Simulation summary

When tetragonal VPt in P4/mmm (+2% biaxial strain in the (001) plane, other dimensions held) is calculated with DFT-r2SCAN, the mean distance to the closest neighbouring atom is 2.738 Å, the shortest center-to-vertex distance in the Pt coordination polyhedron is 2.738 Å and the longest Pt bond length in the first coordination shell is 2.743 Å.
When tetragonal Co₂PtPdSi₂ in P4mm is calculated with DFT-r2SCAN, the E_form is -0.47 eV atom⁻¹.
When β-BiTaO₄ is calculated with r2SCAN+D3(BJ)-ATM (remark: doubtful: it includes the strain energy of another functional's geometry), the E_form is -2.44 eV atom⁻¹.
We ran DFT-PBEsol on orthorhombic Hg₄CdSe₂Te₃ in Imm2 (on the lattice of Hg4ZnSe2Te3) (remark: without LO-TO splitting) and found that its highest optical phonon frequency at Γ is 187 cm-1.
We ran DFT-r2SCAN on tetragonal Sb₂Al₃P₅ in I4̄m2 (at 3 GPa) and found that its a is 3.799 Å, its cell parameter along the c axis is 31.22 Å, its ρ_calc is 3.533 g cm⁻³ and its mean distance to the closest neighbouring atom is 2.428 Å.
When tetragonal MgCdSn₂Sb₄ in I4̄ is calculated with B3PW91, the V/N is 35.0 Å3/atom.
We ran MACE-MPA-0 (machine-learned potential) on tetragonal LuScSi in I4/mmm and found that its E_form is -0.63 eV atom⁻¹.
We ran HISS on orthorhombic Al₃P₂As in Pmn2₁ and found that its calculated E_g (direct) is 2.291 eV.
We ran PBEsol+D3(BJ) on Cu3PS4 in Pmn21 (+1.6% biaxial strain in the (001) plane) and found that its calculated band gap E_g is 1.01 eV.
We ran DFT-r2SCAN on RbNaPtC2 in P3m1 (remark: doubtful) and found that its static relative permittivity is 15.5.
When Cd2Be2SSe3 in Amm2 is calculated with DFT-PBEsol, the V/N is 21.2 Å3/atom.
When FeCo3B2 in Fmm2 is calculated with MACE-MPA-0 (machine-learned potential), the V/N is 8.7 Å3/atom.
When trigonal NbWSe₃Te in P3m1 is calculated with HSE06+D3(BJ), the calculated band gap E_g is 0.00 eV.
When tetragonal Cr₄C₅ in I4/m is calculated with DFT-r2SCAN (remark: without LO-TO splitting), the highest optical phonon frequency at Γ is 690 cm-1.
We ran DFT-PBEsol on triclinic Ru₃As₁₀P₂ in P1̄ and found that its conduction-band effective mass is 0.36 mₑ.
We ran rVV10 on trigonal HfSn₂S₄Se₂ in P3̄m1 and found that its compression modulus is 36 GPa.
We ran DFT-r2SCAN on tetragonal AlSbO₄ in I4̄ and found that its elastic constant C33 is 37.15 GPa, its elastic constant C44 is 9.00 GPa, its longitudinal sound velocity v_l (polycrystalline) is 3.304 km s⁻¹, its transverse elastic wave velocity in the polycrystal is 1.984 km s⁻¹ and its Debye temperature derived from elastic moduli is 244.6 K.
We ran GAM on tetragonal TiAgZnCd in P4mm and found that its DOS within ~0.2 eV of E_F is 0.782 states/eV per atom and its mean Fermi velocity ⟨v_F⟩ is 3.601 10⁵ m/s.
When NiPtAl2 in P4/mmm is calculated with SCAN, the DOS within ~0.2 eV of E_F is 0.411 states/eV per atom and the mean Fermi velocity ⟨v_F⟩ is 6.607 10⁵ m/s.
Experimentally, unstrained MgSe (halite type, Fm-3m) has a refractive index of 2.48 (at 589 nm). When wurtzite MgSe in P63mc (+1% biaxial strain in the (0001) plane) is calculated with G0W0+BSE, the 589 nm refractive index with excitonic contributions included is 2.216.
We ran PET-OMat-S (machine-learned potential) on orthorhombic K₂Mg₃SnP₄ in C222 and found that its V/N is 26.5 Å3/atom.
We ran evGW0@r2SCAN on tetragonal AlGaN₂ in P4̄m2 (4 + 4 superlattice) and found that its calculated band gap E_g is 4.22 eV.
When rhombohedral CoNi₃ in R3̄m (+2.4% biaxial strain in the (0001) plane) is calculated with DFT-r2SCAN, the V/N is 10.9 Å3/atom.
When tetragonal LiCu₂VSe₄ in P4̄2m is calculated with DFT-HSE06, the calculated band gap E_g is 1.63 eV.